Q: What does r2SCAN+rVV10 give for the reaction O-H* + MoO2Cl2 → O-MoO2Cl* + HCl at a full inhibitor layer of methanesulfonic acid (bound by MeSO3H + OH* → CH3SO3* + H2O; 3.4 per nm²) on amorphous SiO2 with 4.1 OH per nm² (1.45 nm² cell) (remark: not checked against measurements; one patch of a glass that a learned potential made; the slab has a lower form)?
A: The transition-state energy relative to the separated reactants is 1.41 eV, the E_a from the adsorbed state is 2.04 eV, the E(adsorbed products) − E(separated reactants) is 0.27 eV and the reaction energy from the separated reactants to the separated products is 0.62 eV.

Task: estimate the r2SCAN+rVV10 result for the reaction HfCp(NMe2)3 → Hf(C5H5)(NMe2)2* + NMe2* (HfCp(NMe2)3 = (cyclopentadienyl)tris(dimethylamido)hafnium) at a full inhibitor layer of butanethiol (bound by BuSH → C4H9S* + ½ H2; 5.7 per nm²), less one molecule per cell, on bare (0001) face of ruthenium (surface cell area 1.57 nm²) (remark: not checked against measurements; from a constrained structure, not a true saddle).
Answer: transition-state energy relative to the separated reactants 4.63 eV, E_a from the adsorbed state 5.38 eV and shift of the transition-state energy by the inhibitor, inhibited less uninhibited surface, each at its best site 7.12 eV

Q: What does rev-vdW-DF2//r2SCAN+rVV10 give for the reaction Hf(NEtMe)4 → C12H31HfN4* + H* (by C-H scission; Hf(NEtMe)4 = tetrakis(ethylmethylamido)hafnium) at a full inhibitor layer of acetic acid (bound by AcOH → C2H3O2* + ½ H2; 6.7 per nm²), less one molecule per cell, on bare (111) face of copper (surface cell area 1.48 nm²) (remark: not checked against measurements; an unconfirmed saddle; the inhibitors move aside, over an unknown barrier)?
A: The transition-state energy relative to the separated reactants is 0.95 eV, the E_a from the adsorbed state is 1.57 eV and the shift of the transition-state energy by the inhibitor, inhibited less uninhibited surface, each at its best site is 1.71 eV.

Q: What does r2SCAN+rVV10 give for the reaction [C2H5O]* + MoO2Cl2 → Cl* + [C2H5O]MoO2Cl at a full inhibitor layer of ethanol (bound by EtOH → C2H5O* + ½ H2; 6.7 per nm²) on clean TiN(100) surface (surface cell area 1.78 nm²) (remark: not checked against measurements)?
A: The transition-state energy relative to the separated reactants is 0.69 eV, the E(adsorbed products) − E(separated reactants) is 0.29 eV and the reaction energy from the separated reactants to the separated products is 0.71 eV.

Q: What does optB88-vdW//r2SCAN+rVV10 give for the reaction Mo(cht)(CO)3 → Mo(cht)(CO)2* + CO* (Mo(cht)(CO)3 = tricarbonyl(cycloheptatriene)molybdenum) at a full inhibitor layer of acetylacetone (enol) (bound by Hacac → C5H7O2* + ½ H2; 3.3 per nm²) on bare (110) face of molybdenum (surface cell area 1.54 nm²) (remark: not checked against measurements; from a constrained structure, not a true saddle)?
A: The transition-state energy relative to the separated reactants is 3.03 eV, the E_a from the adsorbed state is 3.84 eV and the shift of the transition-state energy by the inhibitor, inhibited less uninhibited surface, each at its best site is 7.67 eV.

Task: estimate the optB88-vdW//r2SCAN+rVV10 result for the reaction [C2H5O]* + Ru(EtCp)2 → EtCp* + [C2H5O]Ru(EtCp) (Ru(EtCp)2 = bis(ethylcyclopentadienyl)ruthenium) at a full inhibitor layer of ethanol (bound by EtOH + OH* → C2H5O* + H2O; 4.1 per nm²), less one molecule per cell, on a-TiO2 with an OH site density of 4.1 sites/nm² (surface cell area 1.46 nm²) (remark: not checked against measurements; from a constrained structure, not a true saddle; one patch of a glass that a learned potential made; the constraint may raise the top; the products lie above the transition state).
Answer: transition-state energy relative to the separated reactants 1.56 eV

Task: estimate the rev-vdW-DF2 on r2SCAN+rVV10 geometries result for the reaction Si-N + HF → Si-F + H-N of one molecule with one Si-N bond in amorphous Si4O5N2 (lowest found in a search over such bonds) (remark: barely checked against measurements; a learned potential made the glass; probably about 0.2 eV too low, to judge by coupled cluster on molecules; the attacked bond doesn't fully break).
Answer: transition state energy E_TS (referenced to the free gas and pristine glass) -0.24 eV

Task: estimate the r2SCAN+rVV10 result for the reaction [C5HF6O2]* + MoO2Cl2 → Cl* + [C5HF6O2]MoO2Cl at a full inhibitor layer of hexafluoroacetylacetone (enol) (bound by Hhfac + NH2* → C5HO2F6* + NH3; 1.7 per nm²) on amorphous Si3N4 with 4.3×10¹⁴ cm⁻² NH2 and 4.3×10¹⁴ cm⁻² NH (surface cell area 1.16 nm²) (remark: not checked against measurements; its edge-sharing tetrahedra may be unusually reactive; one patch of a glass that a learned potential made; the slab has a lower form).
Answer: transition-state energy relative to the separated reactants 1.33 eV, E_a from the adsorbed state 1.81 eV, E(adsorbed products) − E(separated reactants) -0.07 eV and reaction energy from the separated reactants to the separated products 0.54 eV

Task: estimate the optB88-vdW//r2SCAN+rVV10 result for the reaction MoO2Cl2 → MoO2Cl* + Cl* at a full inhibitor layer of acetylacetone (enol) (bound by Hacac + OH* → C5H7O2* + H2O; 3.3 per nm²) on a-HfO2 with an OH site density of 6.7 sites/nm² (surface cell area 1.19 nm²) (remark: not checked against measurements; from a constrained structure, not a true saddle; one patch of a glass that a learned potential made; the top may be a constrained point on the way into the layer).
Answer: transition-state energy relative to the separated reactants 0.20 eV and shift of the transition-state energy by the inhibitor, inhibited less uninhibited surface, each at its best site 1.72 eV

Q: What does optB88-vdW//r2SCAN+rVV10 give for the reaction [CH3S]* + MoO2Cl2 → Cl* + [CH3S]MoO2Cl at a full inhibitor layer of methanethiol (bound by MeSH + OH* → CH3S* + H2O; 4.5 per nm²) on a-Al2O3 with an OH site density of 7.2 sites/nm² (surface cell area 1.11 nm²) (remark: not checked against measurements; an unconfirmed saddle; one patch of a glass that a learned potential made; the slab has a lower form)?
A: The transition-state energy relative to the separated reactants is -0.43 eV and the E_a from the adsorbed state is 0.72 eV.

Task: estimate the r2SCAN+rVV10 result for the reaction Si-O + H2 → Si-H + H-O of one molecule with one Si-O bond in amorphous SiOCN with 11% H (modelled as Si40O40N18C10H14) (at one 1.66 Å bond picked for a low product, with the attacked Si bonded to 2 O, 1 N and 1 C, and the leaving O to 2 Si at an angle of 172° to the bond) (remark: barely checked against measurements; the glass is a bond-switching model; probably about 0.2 eV too low, to judge by coupled cluster on molecules).
Answer: transition state energy E_TS (referenced to the free gas and pristine glass) 2.16 eV and ΔE‡ relative to the molecule's lowest minimum beside the bond 2.13 eV

Task: estimate the optB88-vdW//r2SCAN+rVV10 result for the reaction Hf(NMe2)4 → Hf(NMe2)3* + NMe2* (Hf(NMe2)4 = tetrakis(dimethylamido)hafnium) at a full inhibitor layer of bis(dimethylamino)dimethylsilane (bound by SiMe2(NMe2)2 → SiC4H12N* + C2H6N*; 1.3 per nm²) on bare (110) face of tungsten (surface cell area 1.48 nm²) (remark: not checked against measurements; an unconfirmed saddle; the inhibitors move aside, over an unknown barrier).
Answer: transition-state energy relative to the separated reactants 1.43 eV, E_a from the adsorbed state 2.35 eV and shift of the transition-state energy by the inhibitor, inhibited less uninhibited surface, each at its best site 4.39 eV